freestanding ZrO2 membrane with (101) faces and 8 cation layers, derived from the centrosymmetric Pbcn polymorph, hkl relative to a 5.0 Å × 5.6 Å × 5.2 Å cell, unpassivated; r2SCAN+rVV10 (remark: not checked against measurements; the Pbcn crystal isn't quite a minimum; the film left that phase as it relaxed, and what it became depends on the search); excess stress per surface in the direction of the 5.62 Å cell edge (positive values tensile) 7.16 N/m; surface excess stress per side of the slab, at right angles to the 5.62 Å cell axis (negative if compressive) 9.80 N/m; absolute off-diagonal in-plane component of the excess stress tensor per face, with one axis along the 5.62 Å cell edge 0.02 N/m